Relaxed structures from a DFT study of B on Si's site at the threading edge (a-type) dislocation in SiC (P63mc)

They can include metastable forms and reference structures, such as a clean host or a free molecule. Learned potentials proposed many of the starting structures, and made any amorphous part.

The defect in the dipole's cell (BC240Si239, charge -1), relaxed in r2SCAN:
480
Lattice="13.9724 -16.1839 0.0157 16.7774 16.1839 -0.0009 0 0 10.0766" pbc="T T T"
Si 3.005 -3.271 0.007
Si 8.905 -3.333 0.009
Si 11.858 -3.2 0.007
Si 9.954 -0.525 0.006
Si 26.478 -0.402 0.016
Si 29.581 -0.44 0.014
Si 4.044 2.109 0.01
Si 7.652 2.097 0.022
Si 21.187 5.187 0.008
Si 16.804 13.046 0.002
Si 13.733 13.083 0
Si 4.806 -0.773 0.077
Si 7.114 -0.804 0.112
Si 19.201 -0.243 0.055
C 22.583 2.482 1.836
C 19.713 2.603 1.831
C 14.837 -13.966 1.901
C 10.421 -11.254 1.891
C 13.491 -11.275 1.899
C 16.626 -11.311 1.908
C 8.995 -8.597 1.885
C 12.036 -8.607 1.893
C 15.117 -8.588 1.901
C 18.234 -8.565 1.906
C 21.333 -8.543 1.909
C 7.483 -6.011 1.878
C 10.504 -5.965 1.888
C 13.532 -5.905 1.895
C 16.622 -5.842 1.899
C 22.897 -5.76 1.907
C 19.762 -5.728 1.911
C 5.957 -3.473 1.851
C 8.91 -3.368 1.885
C 3.021 -3.264 1.889
C 11.856 -3.226 1.896
C 14.892 -3.165 1.896
C 18.03 -3.051 1.901
C 24.601 -3.072 1.912
C 21.379 -2.948 1.895
C 7.3 -0.764 1.936
C 4.676 -0.682 1.928
C 1.831 -0.494 1.877
C 10.037 -0.548 1.886
C 12.977 -0.458 1.889
C 15.991 -0.393 1.891
C 26.509 -0.413 1.908
C 29.579 -0.444 1.902
C 23.392 -0.304 1.886
C 18.982 -0.127 1.88
C 4.101 2.098 1.897
C 7.506 2.057 1.903
C 10.781 2.212 1.892
C 28.503 2.25 1.895
C 13.886 2.297 1.88
C 25.475 2.302 1.886
C 16.857 2.4 1.858
C 5.819 4.814 1.893
C 8.979 4.884 1.901
C 12.105 4.973 1.89
C 15.158 5.039 1.879
C 24.189 5.025 1.88
C 18.148 5.12 1.869
C 21.181 5.135 1.882
C 22.723 7.648 1.879
C 10.47 7.671 1.893
C 13.561 7.701 1.887
C 16.607 7.724 1.881
C 19.65 7.694 1.88
C 21.199 10.216 1.876
C 18.175 10.332 1.884
C 12.05 10.391 1.891
C 15.133 10.381 1.887
C 16.813 13.032 1.889
C 13.755 13.065 1.891
Si 13.197 -14.861 2.53
Si 11.911 -12.164 2.527
Si 15.012 -12.184 2.525
Si 10.495 -9.496 2.526
Si 13.563 -9.495 2.526
Si 16.67 -9.492 2.526
Si 19.79 -9.508 2.526
Si 9 -6.863 2.524
Si 5.946 -6.823 2.524
Si 12.031 -6.839 2.525
Si 15.098 -6.783 2.525
Si 18.218 -6.71 2.527
Si 21.327 -6.678 2.532
Si 4.448 -4.251 2.516
Si 7.455 -4.297 2.517
Si 10.425 -4.215 2.522
Si 13.418 -4.118 2.523
Si 16.52 -4.027 2.523
Si 26.126 -3.998 2.538
Si 19.727 -3.845 2.54
Si 5.978 -1.773 2.511
Si 8.732 -1.623 2.521
Si 3.187 -1.503 2.535
Si 11.578 -1.44 2.519
Si 14.574 -1.374 2.512
Si 27.981 -1.343 2.538
Si 17.698 -1.246 2.499
Si 5.705 0.978 2.472
Si 9.29 1.174 2.505
Si 2.362 1.255 2.507
Si 12.448 1.318 2.511
Si 15.485 1.388 2.504
Si 23.905 1.444 2.537
Si 26.905 1.356 2.533
Si 18.407 1.531 2.477
Si 4.207 3.915 2.501
Si 7.421 3.894 2.5
Si 10.596 4.017 2.509
Si 13.686 4.088 2.511
Si 25.639 4.066 2.526
Si 16.701 4.16 2.505
Si 22.654 4.214 2.532
Si 19.669 4.299 2.521
Si 8.93 6.723 2.516
Si 12.036 6.777 2.516
Si 15.1 6.812 2.516
Si 18.124 6.847 2.518
Si 21.181 6.844 2.525
Si 24.229 6.757 2.525
Si 19.663 9.414 2.522
Si 10.478 9.494 2.519
Si 13.581 9.489 2.519
Si 16.635 9.475 2.52
Si 18.263 12.081 2.523
Si 15.248 12.153 2.521
Si 17.052 14.807 2.519
Si 22.961 -3.932 2.552
Si 24.868 -1.29 2.554
Si 21.104 1.828 2.64
Si 21.865 -1.248 2.659
C 5.958 -1.861 4.329
C 13.25 -14.865 4.429
C 11.937 -12.17 4.423
C 15.032 -12.187 4.425
C 10.505 -9.503 4.417
C 13.573 -9.5 4.422
C 16.676 -9.495 4.428
C 19.791 -9.523 4.435
C 9.002 -6.874 4.408
C 12.03 -6.85 4.417
C 5.943 -6.831 4.404
C 15.093 -6.791 4.425
C 18.217 -6.718 4.434
C 21.327 -6.694 4.439
C 4.442 -4.278 4.389
C 7.456 -4.327 4.393
C 10.421 -4.24 4.406
C 13.396 -4.133 4.419
C 16.499 -4.038 4.429
C 26.15 -4.007 4.439
C 19.731 -3.839 4.443
C 8.758 -1.7 4.402
C 3.231 -1.524 4.41
C 11.536 -1.467 4.415
C 14.52 -1.4 4.411
C 28.042 -1.353 4.431
C 17.625 -1.294 4.398
C 21.94 -1.278 4.408
C 24.939 -1.289 4.447
C 5.651 1.057 4.416
C 9.264 1.174 4.422
C 2.402 1.26 4.418
C 12.392 1.306 4.417
C 26.964 1.348 4.424
C 15.419 1.377 4.409
C 23.964 1.423 4.412
C 18.32 1.57 4.389
C 21.123 1.668 4.375
C 4.211 3.923 4.412
C 7.412 3.867 4.415
C 10.581 4.005 4.414
C 13.664 4.073 4.412
C 25.659 4.059 4.418
C 16.677 4.158 4.404
C 22.668 4.199 4.415
C 19.655 4.282 4.398
C 8.923 6.706 4.419
C 12.033 6.763 4.416
C 15.094 6.805 4.411
C 18.118 6.842 4.402
C 21.177 6.836 4.402
C 24.234 6.755 4.409
C 19.661 9.404 4.4
C 10.487 9.473 4.423
C 13.59 9.481 4.416
C 16.642 9.47 4.408
C 15.275 12.143 4.413
C 18.282 12.071 4.403
C 17.107 14.792 4.415
C 22.976 -3.975 4.459
Si 14.866 -13.972 5.049
Si 10.432 -11.266 5.047
Si 13.504 -11.284 5.045
Si 16.631 -11.316 5.041
Si 8.996 -8.608 5.045
Si 12.038 -8.617 5.045
Si 15.117 -8.594 5.044
Si 18.235 -8.573 5.045
Si 21.332 -8.552 5.048
Si 7.479 -6.032 5.043
Si 10.498 -5.983 5.044
Si 13.522 -5.915 5.043
Si 16.614 -5.848 5.045
Si 19.764 -5.734 5.045
Si 5.953 -3.521 5.047
Si 8.899 -3.423 5.049
Si 3.044 -3.28 5.036
Si 11.828 -3.243 5.042
Si 14.862 -3.176 5.042
Si 18.014 -3.063 5.048
Si 4.79 -0.699 5.003
Si 12.912 -0.471 5.045
Si 15.902 -0.382 5.042
Si 7.498 2.015 5.039
Si 4.101 2.111 5.023
Si 10.756 2.206 5.037
Si 13.848 2.284 5.039
Si 16.809 2.406 5.046
Si 19.739 2.546 5.041
Si 5.817 4.804 5.03
Si 8.97 4.864 5.027
Si 12.096 4.961 5.033
Si 15.147 5.03 5.035
Si 24.192 5.012 5.047
Si 18.149 5.105 5.04
Si 21.179 5.106 5.034
Si 22.718 7.632 5.042
Si 10.473 7.657 5.034
Si 13.562 7.694 5.036
Si 16.61 7.715 5.038
Si 19.65 7.68 5.039
Si 21.196 10.199 5.041
Si 18.184 10.324 5.037
Si 12.062 10.388 5.039
Si 15.146 10.375 5.039
Si 16.843 13.024 5.039
Si 13.787 13.062 5.039
Si 22.911 -5.777 5.056
Si 24.627 -3.065 5.058
Si 21.433 -2.931 5.067
Si 7.272 -1.024 5.098
Si 9.968 -0.564 5.063
Si 1.906 -0.503 5.058
Si 29.639 -0.453 5.057
Si 26.569 -0.42 5.056
Si 23.438 -0.315 5.085
Si 18.737 -0.059 5.1
Si 28.536 2.238 5.051
Si 25.501 2.284 5.054
Si 22.586 2.432 5.079
C 14.857 -13.967 6.943
C 13.499 -11.272 6.935
C 16.624 -11.308 6.937
C 10.433 -11.25 6.933
C 9.001 -8.585 6.925
C 12.038 -8.598 6.932
C 15.115 -8.586 6.937
C 18.234 -8.577 6.944
C 21.334 -8.55 6.947
C 7.485 -5.999 6.918
C 10.495 -5.948 6.926
C 13.524 -5.897 6.934
C 16.618 -5.845 6.942
C 19.754 -5.743 6.946
C 5.953 -3.498 6.908
C 8.873 -3.35 6.915
C 3.038 -3.277 6.906
C 11.821 -3.219 6.927
C 14.87 -3.161 6.933
C 18.014 -3.063 6.943
C 5.131 -0.783 6.876
C 6.774 -0.808 6.889
C 2.027 -0.508 6.94
C 9.815 -0.549 6.94
C 12.888 -0.465 6.931
C 15.947 -0.404 6.923
C 26.562 -0.409 6.944
C 29.661 -0.448 6.945
C 19.034 -0.29 6.885
C 4.103 2.114 6.927
C 7.588 2.088 6.936
C 10.802 2.228 6.933
C 28.531 2.247 6.94
C 13.886 2.294 6.929
C 25.508 2.301 6.935
C 16.878 2.37 6.923
C 22.612 2.442 6.942
C 19.765 2.556 6.897
C 5.829 4.795 6.932
C 8.996 4.899 6.923
C 12.113 4.984 6.925
C 15.167 5.036 6.922
C 24.196 5.04 6.923
C 18.164 5.114 6.916
C 21.187 5.164 6.901
C 10.47 7.681 6.93
C 13.564 7.71 6.927
C 16.613 7.727 6.921
C 19.648 7.708 6.914
C 22.723 7.669 6.918
C 21.195 10.224 6.914
C 18.18 10.339 6.917
C 12.045 10.409 6.933
C 15.141 10.39 6.926
C 16.84 13.036 6.922
C 13.767 13.074 6.929
C 22.88 -5.74 6.956
C 24.576 -3.033 6.954
C 21.307 -2.881 6.966
C 23.419 -0.227 6.971
Si 4.578 -2.492 7.547
Si 19.541 -2.065 7.547
Si 20.331 0.877 7.512
Si 21.217 3.454 7.543
Si 13.343 -13.051 7.569
Si 16.513 -13.111 7.57
Si 11.981 -10.372 7.566
Si 15.077 -10.39 7.565
Si 18.226 -10.431 7.567
Si 8.952 -10.326 7.566
Si 7.487 -7.716 7.564
Si 10.518 -7.708 7.565
Si 13.565 -7.69 7.564
Si 16.662 -7.668 7.565
Si 19.777 -7.609 7.566
Si 22.878 -7.586 7.573
Si 5.956 -5.184 7.564
Si 8.963 -5.098 7.568
Si 11.969 -5.005 7.563
Si 15.028 -4.962 7.563
Si 18.141 -4.881 7.563
Si 21.315 -4.767 7.571
Si 24.476 -4.84 7.571
Si 7.343 -2.547 7.57
Si 10.251 -2.331 7.564
Si 13.266 -2.256 7.56
Si 16.348 -2.195 7.559
Si 26.233 -2.178 7.569
Si 23.042 -2.008 7.571
Si 3.751 0.341 7.567
Si 8.093 0.336 7.586
Si 0.546 0.445 7.561
Si 11.245 0.452 7.567
Si 14.317 0.516 7.564
Si 25.078 0.539 7.566
Si 28.177 0.479 7.572
Si 17.349 0.613 7.566
B 22.349 0.897 7.56
Si 5.837 2.926 7.569
Si 9.13 3.092 7.557
Si 12.288 3.193 7.558
Si 27.053 3.167 7.568
Si 15.333 3.26 7.561
Si 24.095 3.29 7.558
Si 18.283 3.374 7.552
Si 7.389 5.774 7.553
Si 10.524 5.862 7.554
Si 13.617 5.921 7.555
Si 22.712 5.949 7.561
Si 16.649 5.972 7.557
Si 19.667 5.986 7.558
Si 21.189 8.509 7.56
Si 12.017 8.606 7.556
Si 15.097 8.617 7.557
Si 18.143 8.593 7.557
Si 19.726 11.16 7.557
Si 13.626 11.295 7.557
Si 16.699 11.266 7.557
Si 18.417 13.903 7.557
Si 15.368 13.963 7.556
C 22.068 0.875 9.305
C 8.949 -10.308 9.449
C 7.491 -7.695 9.444
C 5.961 -5.15 9.436
C 4.521 -2.477 9.43
C 7.401 -2.504 9.436
C 3.564 0.368 9.436
C 8.29 0.374 9.442
C 11.351 0.473 9.449
C 17.465 0.611 9.438
C 20.441 0.89 9.408
C 15.369 3.277 9.441
C 24.096 3.331 9.432
C 18.302 3.393 9.417
C 21.202 3.536 9.41
C 13.629 5.932 9.45
C 16.656 5.983 9.441
C 19.665 6.015 9.437
C 22.718 5.977 9.439
C 21.193 8.526 9.442
C 15.094 8.624 9.449
C 18.138 8.604 9.445
C 19.713 11.168 9.447
C 18.37 13.914 9.448
C 14.427 -15.726 9.462
C 16.487 -13.101 9.473
C 13.312 -13.039 9.464
C 11.972 -10.361 9.458
C 15.068 -10.382 9.467
C 18.227 -10.433 9.473
C 10.522 -7.695 9.453
C 13.568 -7.679 9.461
C 16.666 -7.663 9.467
C 19.776 -7.603 9.474
C 22.877 -7.585 9.476
C 8.98 -5.078 9.45
C 11.985 -4.988 9.458
C 15.044 -4.95 9.461
C 18.152 -4.872 9.467
C 24.47 -4.852 9.473
C 21.313 -4.778 9.477
C 10.301 -2.306 9.453
C 13.314 -2.239 9.457
C 16.392 -2.182 9.461
C 26.197 -2.184 9.472
C 19.584 -2.057 9.476
C 23.011 -2.08 9.477
C 14.402 0.531 9.453
C 28.114 0.488 9.467
C 25.022 0.552 9.468
C 5.842 2.885 9.466
C 9.161 3.107 9.464
C 12.325 3.209 9.455
C 27.027 3.184 9.455
C 7.39 5.774 9.46
C 10.533 5.871 9.458
C 12.016 8.609 9.455
C 13.611 11.298 9.454
C 16.684 11.276 9.451
C 15.326 13.969 9.452
Si 22.565 2.516 10.029
Si 19.829 2.558 10.04
Si 14.805 -13.963 10.088
Si 13.477 -11.266 10.085
Si 16.608 -11.303 10.087
Si 10.411 -11.242 10.083
Si 8.994 -8.575 10.082
Si 12.032 -8.591 10.083
Si 15.112 -8.579 10.083
Si 18.234 -8.571 10.084
Si 21.334 -8.541 10.087
Si 7.484 -5.978 10.082
Si 10.504 -5.941 10.082
Si 13.535 -5.885 10.081
Si 16.629 -5.833 10.08
Si 19.757 -5.739 10.086
Si 22.881 -5.734 10.085
Si 5.953 -3.435 10.066
Si 14.908 -3.144 10.08
Si 18.053 -3.041 10.078
Si 24.556 -3.039 10.088
Si 21.322 -2.905 10.072
Si 1.897 -0.497 10.07
Si 12.974 -0.447 10.08
Si 16.044 -0.383 10.079
Si 23.314 -0.268 10.057
Si 10.857 2.241 10.078
Si 13.945 2.308 10.072
Si 25.448 2.31 10.081
Si 28.477 2.253 10.086
Si 16.944 2.379 10.058
Si 5.829 4.795 10.07
Si 9.012 4.912 10.077
Si 12.134 4.996 10.074
Si 15.189 5.047 10.071
Si 24.182 5.047 10.077
Si 18.187 5.118 10.069
Si 10.476 7.69 10.073
Si 13.569 7.717 10.073
Si 16.618 7.731 10.075
Si 19.651 7.722 10.079
Si 22.726 7.679 10.08
Si 21.2 10.243 10.079
Si 18.169 10.344 10.079
Si 12.039 10.413 10.073
Si 15.13 10.396 10.076

The defect in the dipole's cell (BC240Si239, charge -1), relaxed in r2SCAN:
480
Lattice="13.9724 -16.1839 0.0157 16.7774 16.1839 -0.0009 0 0 10.0766" pbc="T T T"
Si 7.483 -5.98 0.006
Si 3.007 -3.273 0.007
Si 8.904 -3.333 0.01
Si 11.856 -3.199 0.008
Si 9.95 -0.526 0.007
Si 16.031 -0.38 0.008
Si 26.486 -0.406 0.014
Si 23.318 -0.29 0.02
Si 4.046 2.11 0.01
Si 7.652 2.097 0.023
Si 9.012 4.912 0.001
Si 21.178 5.183 0.01
Si 16.808 13.044 0.001
Si 4.806 -0.774 0.077
Si 7.113 -0.804 0.112
Si 19.167 -0.234 0.064
C 19.715 2.609 1.823
C 14.838 -13.966 1.9
C 10.421 -11.254 1.892
C 13.492 -11.275 1.899
C 16.627 -11.311 1.908
C 8.997 -8.595 1.885
C 12.036 -8.606 1.894
C 15.117 -8.586 1.901
C 18.235 -8.563 1.907
C 21.333 -8.542 1.909
C 7.483 -6.012 1.878
C 10.504 -5.964 1.888
C 13.532 -5.903 1.896
C 16.622 -5.838 1.9
C 22.899 -5.759 1.906
C 19.763 -5.725 1.912
C 5.958 -3.474 1.851
C 8.908 -3.367 1.886
C 3.022 -3.265 1.889
C 11.855 -3.225 1.896
C 14.891 -3.163 1.897
C 24.609 -3.079 1.908
C 18.028 -3.047 1.904
C 21.381 -2.942 1.896
C 7.297 -0.762 1.937
C 4.676 -0.683 1.927
C 1.833 -0.494 1.876
C 10.035 -0.548 1.886
C 12.973 -0.458 1.89
C 15.985 -0.391 1.893
C 26.518 -0.416 1.902
C 29.584 -0.445 1.899
C 23.407 -0.314 1.903
C 18.974 -0.123 1.886
C 4.103 2.098 1.896
C 7.507 2.057 1.904
C 10.782 2.212 1.894
C 28.503 2.249 1.895
C 13.889 2.297 1.884
C 25.472 2.3 1.888
C 16.864 2.402 1.865
C 22.576 2.488 1.863
C 5.819 4.815 1.894
C 8.979 4.884 1.901
C 12.106 4.972 1.891
C 15.159 5.038 1.882
C 24.19 5.028 1.88
C 18.153 5.115 1.875
C 21.173 5.13 1.884
C 22.721 7.645 1.88
C 10.471 7.67 1.893
C 13.563 7.698 1.888
C 16.61 7.721 1.883
C 19.649 7.692 1.879
C 21.199 10.215 1.876
C 18.177 10.331 1.884
C 12.055 10.386 1.889
C 15.137 10.378 1.886
C 16.816 13.031 1.888
C 13.761 13.062 1.889
Si 13.199 -14.861 2.529
Si 11.912 -12.163 2.527
Si 15.014 -12.183 2.524
Si 10.495 -9.495 2.526
Si 13.564 -9.493 2.527
Si 16.671 -9.49 2.526
Si 19.79 -9.507 2.526
Si 9 -6.862 2.525
Si 5.945 -6.826 2.524
Si 12.031 -6.838 2.525
Si 15.098 -6.78 2.525
Si 18.218 -6.706 2.527
Si 21.327 -6.677 2.531
Si 4.449 -4.253 2.516
Si 7.454 -4.298 2.517
Si 10.424 -4.213 2.523
Si 13.417 -4.116 2.524
Si 16.519 -4.022 2.524
Si 26.134 -4.006 2.535
Si 22.963 -3.931 2.548
Si 19.725 -3.839 2.54
Si 5.977 -1.775 2.511
Si 8.729 -1.623 2.521
Si 3.189 -1.505 2.534
Si 11.576 -1.438 2.52
Si 14.57 -1.37 2.514
Si 24.887 -1.301 2.544
Si 27.991 -1.346 2.533
Si 17.692 -1.236 2.502
Si 5.711 0.975 2.471
Si 9.293 1.175 2.505
Si 2.364 1.255 2.506
Si 12.452 1.319 2.513
Si 15.494 1.392 2.509
Si 23.897 1.446 2.537
Si 26.905 1.355 2.531
Si 18.424 1.553 2.515
Si 4.208 3.915 2.501
Si 7.422 3.894 2.5
Si 10.598 4.017 2.51
Si 13.69 4.088 2.514
Si 25.636 4.068 2.526
Si 16.705 4.161 2.513
Si 22.651 4.226 2.539
Si 8.931 6.722 2.516
Si 12.039 6.775 2.517
Si 15.103 6.809 2.518
Si 18.127 6.839 2.521
Si 21.176 6.837 2.526
Si 24.229 6.76 2.526
Si 19.664 9.411 2.522
Si 10.481 9.491 2.518
Si 13.587 9.483 2.518
Si 16.639 9.47 2.521
Si 15.254 12.148 2.519
Si 18.266 12.078 2.522
Si 17.057 14.805 2.517
Si 19.666 4.281 2.561
Si 21.843 -1.23 2.658
Si 21.079 1.86 2.695
C 5.959 -1.863 4.329
C 13.248 -14.865 4.428
C 11.937 -12.17 4.423
C 15.033 -12.186 4.425
C 10.505 -9.503 4.418
C 13.574 -9.499 4.423
C 16.677 -9.493 4.428
C 19.792 -9.522 4.435
C 9.004 -6.871 4.408
C 5.941 -6.837 4.404
C 12.031 -6.849 4.417
C 15.096 -6.786 4.426
C 18.219 -6.713 4.434
C 21.328 -6.691 4.438
C 4.443 -4.28 4.389
C 7.455 -4.329 4.393
C 10.421 -4.238 4.406
C 13.396 -4.13 4.419
C 16.503 -4.026 4.43
C 26.16 -4.016 4.435
C 19.735 -3.829 4.444
C 8.758 -1.701 4.402
C 3.234 -1.526 4.409
C 11.535 -1.465 4.415
C 14.518 -1.395 4.412
C 28.054 -1.357 4.427
C 17.63 -1.261 4.4
C 21.949 -1.273 4.409
C 24.968 -1.304 4.429
C 5.652 1.056 4.416
C 9.267 1.174 4.422
C 2.402 1.26 4.417
C 12.401 1.308 4.419
C 26.952 1.347 4.424
C 15.446 1.383 4.411
C 23.926 1.424 4.415
C 18.421 1.661 4.429
C 20.996 1.839 4.437
C 4.212 3.924 4.411
C 7.412 3.867 4.415
C 10.582 4.005 4.415
C 13.667 4.073 4.414
C 25.656 4.058 4.42
C 16.676 4.161 4.407
C 19.652 4.184 4.437
C 22.676 4.227 4.412
C 8.924 6.706 4.419
C 12.035 6.761 4.417
C 15.096 6.802 4.412
C 18.125 6.827 4.403
C 21.169 6.821 4.401
C 24.238 6.763 4.41
C 19.662 9.401 4.4
C 10.49 9.471 4.423
C 13.595 9.475 4.415
C 16.647 9.463 4.408
C 15.281 12.138 4.412
C 18.285 12.068 4.402
C 17.112 14.79 4.413
C 22.982 -3.975 4.456
Si 14.867 -13.972 5.048
Si 10.432 -11.266 5.047
Si 13.505 -11.283 5.045
Si 16.633 -11.314 5.04
Si 8.997 -8.603 5.046
Si 12.039 -8.616 5.045
Si 15.119 -8.591 5.044
Si 18.236 -8.57 5.045
Si 21.333 -8.552 5.047
Si 7.477 -6.036 5.043
Si 10.499 -5.98 5.045
Si 13.523 -5.913 5.044
Si 16.616 -5.84 5.045
Si 19.765 -5.729 5.045
Si 5.953 -3.523 5.047
Si 8.898 -3.425 5.049
Si 3.046 -3.283 5.036
Si 11.827 -3.241 5.043
Si 14.861 -3.17 5.042
Si 18.015 -3.04 5.047
Si 4.791 -0.7 5.002
Si 12.911 -0.468 5.046
Si 15.901 -0.374 5.042
Si 26.586 -0.425 5.048
Si 23.471 -0.341 5.028
Si 7.5 2.015 5.039
Si 4.103 2.111 5.022
Si 10.761 2.206 5.038
Si 28.533 2.239 5.049
Si 13.864 2.285 5.04
Si 25.484 2.285 5.049
Si 16.854 2.413 5.046
Si 22.542 2.474 5.045
B 19.705 2.578 5.027
Si 5.819 4.804 5.03
Si 8.972 4.862 5.028
Si 12.099 4.958 5.034
Si 15.153 5.027 5.038
Si 24.194 5.025 5.049
Si 18.171 5.076 5.039
Si 21.147 5.076 5.03
Si 22.709 7.622 5.041
Si 10.476 7.654 5.034
Si 13.568 7.689 5.036
Si 16.618 7.704 5.037
Si 19.649 7.673 5.037
Si 21.196 10.196 5.041
Si 18.187 10.319 5.037
Si 12.069 10.378 5.037
Si 15.153 10.368 5.038
Si 16.849 13.021 5.037
Si 13.796 13.056 5.036
Si 22.914 -5.779 5.054
Si 24.639 -3.08 5.05
Si 21.439 -2.929 5.063
Si 7.272 -1.026 5.1
Si 9.967 -0.564 5.063
Si 1.911 -0.504 5.057
Si 29.649 -0.454 5.054
Si 18.734 0.007 5.092
C 19.732 2.594 6.779
C 14.859 -13.967 6.942
C 13.5 -11.271 6.935
C 16.625 -11.307 6.936
C 10.435 -11.249 6.934
C 9.005 -8.578 6.926
C 12.039 -8.597 6.932
C 15.117 -8.584 6.937
C 18.235 -8.575 6.944
C 21.334 -8.551 6.947
C 7.485 -6 6.918
C 10.497 -5.946 6.926
C 13.524 -5.896 6.934
C 16.618 -5.843 6.942
C 19.755 -5.74 6.946
C 5.954 -3.499 6.908
C 8.872 -3.351 6.915
C 3.04 -3.279 6.905
C 11.819 -3.218 6.927
C 14.867 -3.161 6.934
C 18.012 -3.061 6.943
C 24.598 -3.066 6.949
C 5.132 -0.784 6.876
C 6.773 -0.809 6.89
C 2.033 -0.508 6.939
C 9.809 -0.55 6.941
C 12.876 -0.465 6.932
C 29.674 -0.45 6.943
C 15.916 -0.406 6.925
C 26.594 -0.42 6.94
C 18.952 -0.3 6.883
C 23.548 -0.339 6.914
C 4.104 2.114 6.926
C 7.587 2.088 6.936
C 10.799 2.227 6.934
C 28.533 2.246 6.938
C 13.882 2.294 6.931
C 25.507 2.3 6.936
C 16.864 2.373 6.926
C 22.629 2.552 6.903
C 5.83 4.796 6.932
C 8.996 4.898 6.924
C 12.112 4.982 6.927
C 15.164 5.036 6.925
C 18.154 5.124 6.916
C 24.206 5.058 6.927
C 21.179 5.177 6.899
C 10.472 7.678 6.93
C 13.567 7.705 6.927
C 16.613 7.727 6.921
C 19.646 7.711 6.914
C 22.722 7.668 6.917
C 21.196 10.223 6.914
C 18.181 10.339 6.917
C 12.054 10.395 6.931
C 15.145 10.386 6.925
C 16.845 13.034 6.921
C 13.777 13.066 6.926
C 22.884 -5.745 6.955
C 21.32 -2.882 6.964
Si 4.579 -2.493 7.547
Si 22.319 0.849 7.531
Si 20.109 0.946 7.495
Si 18.28 3.381 7.525
Si 21.163 3.469 7.514
Si 13.347 -13.05 7.568
Si 16.516 -13.11 7.569
Si 11.984 -10.37 7.566
Si 15.079 -10.388 7.565
Si 18.227 -10.43 7.566
Si 8.958 -10.314 7.569
Si 7.485 -7.717 7.564
Si 10.52 -7.703 7.566
Si 13.566 -7.688 7.565
Si 16.663 -7.665 7.565
Si 19.778 -7.608 7.566
Si 5.956 -5.184 7.564
Si 8.962 -5.098 7.568
Si 11.969 -5.003 7.563
Si 15.027 -4.96 7.563
Si 18.141 -4.877 7.563
Si 24.488 -4.865 7.569
Si 21.317 -4.773 7.571
Si 7.343 -2.548 7.571
Si 10.249 -2.331 7.564
Si 13.262 -2.254 7.561
Si 16.339 -2.191 7.561
Si 26.25 -2.192 7.568
Si 19.526 -2.055 7.552
Si 23.072 -2.077 7.569
Si 3.754 0.34 7.566
Si 8.092 0.336 7.586
Si 0.554 0.445 7.56
Si 11.239 0.451 7.568
Si 14.301 0.517 7.566
Si 25.143 0.534 7.568
Si 28.199 0.477 7.571
Si 17.296 0.619 7.569
Si 5.838 2.926 7.569
Si 9.129 3.091 7.557
Si 12.287 3.191 7.559
Si 27.059 3.169 7.568
Si 15.329 3.261 7.563
Si 24.116 3.326 7.567
Si 7.39 5.773 7.553
Si 10.525 5.859 7.554
Si 13.618 5.917 7.557
Si 16.647 5.973 7.558
Si 19.657 5.99 7.556
Si 22.706 5.95 7.562
Si 21.187 8.508 7.56
Si 8.907 8.593 7.557
Si 12.022 8.596 7.556
Si 15.099 8.613 7.557
Si 18.143 8.592 7.557
Si 19.727 11.158 7.557
Si 13.633 11.287 7.555
Si 16.703 11.263 7.556
Si 18.421 13.902 7.556
Si 15.377 13.96 7.554
C 7.49 -7.698 9.444
C 5.961 -5.151 9.436
C 4.522 -2.478 9.43
C 7.4 -2.504 9.436
C 3.565 0.368 9.435
C 8.287 0.374 9.442
C 11.346 0.473 9.45
C 17.445 0.615 9.44
C 20.397 0.906 9.4
C 22.026 0.856 9.422
C 15.366 3.277 9.445
C 24.086 3.326 9.441
C 18.297 3.395 9.404
C 21.192 3.531 9.396
C 16.655 5.982 9.444
C 19.661 6.015 9.437
C 22.714 5.974 9.441
C 21.193 8.525 9.441
C 15.095 8.622 9.449
C 18.138 8.604 9.445
C 19.714 11.167 9.446
C 16.686 11.275 9.45
C 18.372 13.914 9.447
C 15.33 13.968 9.45
C 14.43 -15.726 9.46
C 16.488 -13.101 9.473
C 13.312 -13.039 9.464
C 11.972 -10.361 9.459
C 15.069 -10.381 9.467
C 18.227 -10.431 9.473
C 8.949 -10.309 9.45
C 10.522 -7.694 9.454
C 13.568 -7.678 9.462
C 16.666 -7.66 9.467
C 19.777 -7.601 9.474
C 22.878 -7.587 9.476
C 8.98 -5.079 9.451
C 11.985 -4.987 9.458
C 15.044 -4.948 9.462
C 18.152 -4.868 9.467
C 24.474 -4.859 9.471
C 21.314 -4.777 9.477
C 10.299 -2.307 9.454
C 13.312 -2.238 9.458
C 16.389 -2.179 9.463
C 26.203 -2.187 9.469
C 23.02 -2.086 9.475
C 19.58 -2.049 9.478
C 14.392 0.532 9.454
C 25.018 0.547 9.466
C 28.118 0.487 9.464
C 5.842 2.886 9.466
C 9.16 3.107 9.465
C 12.323 3.208 9.456
C 27.025 3.182 9.456
C 7.39 5.774 9.461
C 10.533 5.87 9.459
C 13.628 5.93 9.451
C 12.019 8.605 9.455
C 13.615 11.295 9.452
Si 14.807 -13.962 10.087
Si 13.478 -11.265 10.085
Si 16.609 -11.302 10.087
Si 10.41 -11.241 10.085
Si 8.994 -8.574 10.084
Si 12.033 -8.59 10.084
Si 15.112 -8.577 10.083
Si 18.234 -8.569 10.084
Si 21.334 -8.541 10.087
Si 10.504 -5.94 10.083
Si 13.535 -5.884 10.082
Si 16.628 -5.83 10.081
Si 19.756 -5.737 10.087
Si 22.883 -5.737 10.085
Si 5.954 -3.436 10.066
Si 14.905 -3.142 10.081
Si 24.567 -3.051 10.087
Si 18.048 -3.037 10.081
Si 21.316 -2.905 10.073
Si 1.901 -0.498 10.069
Si 12.968 -0.445 10.082
Si 29.587 -0.442 10.089
Si 10.857 2.24 10.079
Si 13.944 2.309 10.076
Si 25.446 2.311 10.085
Si 28.478 2.254 10.086
Si 16.944 2.385 10.064
Si 22.546 2.532 10.065
Si 19.812 2.575 10.052
Si 5.83 4.796 10.07
Si 12.134 4.995 10.075
Si 15.19 5.045 10.074
Si 18.187 5.115 10.073
Si 24.179 5.051 10.082
Si 10.478 7.687 10.073
Si 13.572 7.713 10.074
Si 16.619 7.728 10.077
Si 19.65 7.72 10.08
Si 22.724 7.677 10.082
Si 21.2 10.241 10.08
Si 18.171 10.341 10.079
Si 12.044 10.406 10.073
Si 15.134 10.392 10.075
Si 13.741 13.078 10.075
